Computed values

r2SCAN+rVV10 predicts that the reaction Si-O + NH3 → Si-NH2 + H-O of one molecule with one Si-O bond in densified a-SiO2 (attack on the Si of an SiO4 unit at one 1.64 Å bond chosen for a low saddle point, leaving O shared by 2 Si with a bridging angle of 122°) (remark: this method missed its lab check on reaction energies; the glass is a bond-switching model) has a free energy of reaction (each gas at 1 bar, 25 °C) of 0.49 eV, a free energy of reaction (each gas at 1 bar, 400 °C) of 1.10 eV and a free energy of reaction (each gas at 1 bar, 900 °C) of 1.86 eV.

HSE06 gives Au on Si's site next to interstitial Cr in diamond cubic Si [Fd-3m] (charge -1, spin 2, about Cs symmetry, nucleus: Si with 4 Si at 2.31 to 2.36 Å, 4.8 Å from the atom with the most spin, mean of 2 alike) (remark: sensitive to the k-mesh; the isotropic part lacks core polarization) a principal ²⁹Si hyperfine value (smallest in size) of -7.12 MHz, a principal ²⁹Si hyperfine value (middle in size) of -7.21 MHz and a principal ²⁹Si hyperfine value (largest in size) of -7.40 MHz.

ωB97M-V/SMD//B3LYP-D4 gives neutral Si–O bond hydrolysis in Si(OSiH3)F2–OSiH3 (SiO2 cluster model) in water (2 additional explicit water molecules, pure water, associative mechanism) (remark: this method missed its lab check) an electronic energy of the reactant complex relative to the separated reactants of -30.1 kJ/mol, an electronic energy of the first transition state relative to the separated reactants (Si-O forms) of -21.0 kJ/mol, an electronic energy of the first intermediate relative to the separated reactants (adduct) of -34.1 kJ/mol, an electronic energy of the second transition state relative to the separated reactants (H transfer) of -10.5 kJ/mol, an electronic energy of the second intermediate relative to the separated reactants (adduct) of -30.3 kJ/mol and an electronic energy of the third transition state relative to the separated reactants (H transfer) of -17.3 kJ/mol.

optB88-vdW//rev-vdW-DF2 predicts that the reaction CH2C(C)C(C)CH2* → 2 CH2CC* on Al/Ru-terminated RuAl(110) (remark: not checked against measurements) has a reaction energy (each species adsorbed separately) of 0.47 eV.

HSE06 gives a carbon atom occupying an oxygen lattice site neighboring a tin atom occupying a hafnium lattice site in monoclinic hafnia (lowest-energy structure taken separately for each charge) (remark: not checked against measurements) a transition level above the valence band top at a hydrostatic volume change of -1.5% (+4/+2) of 2.448 eV, a transition level above the valence band top at a hydrostatic volume change of +1.5% (+4/+2) of 2.567 eV, a transition level above the valence band top at -2% biaxial strain in the (001) plane (+4/+2) of 2.534 eV, a transition level above the valence band top at +2% biaxial strain in the (001) plane (+4/+2) of 2.564 eV, a transition level above the valence band top at -1% strain under uniaxial stress along [100] (+4/+2) of 2.486 eV and a transition level above the valence band top at +1% strain under uniaxial stress along [100] (+4/+2) of 2.516 eV.

optB88-vdW//rev-vdW-DF2 predicts that CH3NCH2* dissociation into CH3NCH* + H* on ScSi(010) (Sc/Si termination, c < a < b setting) (remark: the same calculation in rev-vdW-DF2 missed its lab check) has an activation barrier from the adsorbed reactant of 0.72 eV and an energy of the transition state relative to the gas-phase reactant of -1.09 eV.

ωB97M-V/SMD//B3LYP-D4 with no outer waters gives the aqueous [Co(C3H4N2)2(OH)(H2O)2]⁺ ion (trigonal bipyramidal, quartet, ligand bound by 2 ring N, protonated at ring N ×2; ligand, in any protonation state: imidazole) a lowest Wiberg bond order from Co to the ligand's ring N of 0.24, a highest Wiberg bond order from Co to the ligand's ring N of 0.25, a Wiberg bond order from Co to hydroxide of 0.38, a lowest Wiberg bond order from Co to water of 0.09 and a highest Wiberg bond order from Co to water of 0.13.

HSE06 gives a Si atom (bonded to 2 O at 1.60 to 1.75 Å and 2 N at 1.67 Å; 1.6 Å from the defect's centre; 1.0 Å into the amorphous Si4O5N2 from the interface) at an N vacancy (charge +1; 0.4 Å into the amorphous Si4O5N2 from the interface) in a stack of Si4O5N2/Si(001) (remark: one small model of the interface; atoms move off their sites) an intrinsic-atomic-orbital (IAO) charge of Si (ground state) of 1.64 e.

HSE06 on r2SCAN geometries gives InSb (F-43m) with P replacing 3.12% of the Sb atoms (4.5×10²⁰ cm⁻³) (regular array of uncharged dopant atoms, r2SCAN+rVV10-optimized cell of the undoped host, spin-orbit effects omitted) (remark: not checked against measurements) a number of free carriers per dopant in the host's bands of 0.00, a theoretical band gap of the undoped host of 0.317 eV and a theoretical gap between the doped cell's filled and empty bands (at the sampled k-points) of 0.246 eV.

HISS predicts that an aluminum vacancy neighboring a nitrogen vacancy in aluminum nitride (N↑ − N↓ equivalent to 0 μB at q = 0 and 1 μB at q = -1) (remark: this method missed its lab check) has a transition level above valence band (0/-1) of 2.91 eV and a transition level below conduction band (0/-1) of 3.71 eV.

HSE06 predicts that an iron atom occupying a gallium lattice site neighboring a sulfur atom occupying an oxygen lattice site in monoclinic gallium(III) oxide (charge 0, spin 5/2, on the O site with 3 Ga at a mean 1.91 Å and the Ga site with 6 O at a mean 2.00 Å, about C1 symmetry, nucleus: O with 2 Ga at 1.84 Å and 1 Fe at 1.94 Å, 1.94 Å from the atom with the most spin) has a net p spin on the atom (in its PAW sphere) of 0.092 electrons.

r2SCAN+rVV10 gives a surface Si atom (bonded to 3 N, and to Xe of the adsorbate; 0.4 Å below the adsorbate-free surface's top heavy atom) beside reacted XeF2 (split into Xe (on Si) and 2 × F (on Si)) on bare (0001) β-Si3N4 (coverage 0.67 × 10¹⁴ cm⁻²) (remark: the surface is metastable, as it has a lower form; other products may be lower) a shortest bond length Si-N of 1.61 Å, a longest bond length Si-N of 1.76 Å and a bond length Si-Xe (to the adsorbate) of 2.86 Å.

rev-vdW-DF2 predicts that the band of the antisymmetric C-H stretch of CH3 bonded to N (mixed with the antisymmetric C-H stretch of CH3 bonded to Si; the higher in wavenumber of 2 such; 2 modes per cell) at the reacting site after the step SiMe2(NMe2)2 → SiMe2(NMe2)* + NMe2* on bare α-Al2O3(0001) slab (1.4 nm² supercell) (remark: such values missed their lab check in r2SCAN+rVV10; other bonds also changed, which the equation doesn't show; the product may have lower forms) has a harmonic wavenumber (intensity-weighted mean) of 3046 cm-1.

r2SCAN gives platinum in an interstitial position in zinc-blende aluminum phosphide [#216] a Bader charge of the Pt atom (defect charge +2) of -1.00 e, a Bader charge of the Pt atom (defect charge +1) of -1.07 e and a Bader charge of the Pt atom (defect charge 0) of -1.05 e.

RPBE predicts that intergranular diffusion of Zn along the Σ9 (114)[1-10] symmetric tilt boundary in bcc Mo (remark: the same calculation in r2SCAN missed its lab check) has an energy of the substitutional Zn above the most stable state of Zn there of 0.00 eV, an energy of the pair of substitutional Zn and a vacancy on Mo sites above the most stable state of Zn there of 1.44 eV and an energy of the Zn interstitial or interstitialcy above the most stable state of Zn there of 0.98 eV.

r2SCAN+rVV10 gives the band of the O-H stretch of weakly hydrogen-bonded OH bonded to two Ir (one mode per cell) at the reacting site after the step Ru(EtCp)2 → C14H17Ru* + H* (Ru(EtCp)2 dissociates at a C-H bond of an ethyl's CH3) on Ir(111) covered by a quarter monolayer of fcc-hollow O in a (2×2) structure (1.0 nm² supercell) (remark: not checked against measurements; the product may have lower forms) an infrared intensity (per cell, field normal to the surface) of 7.9 km/mol.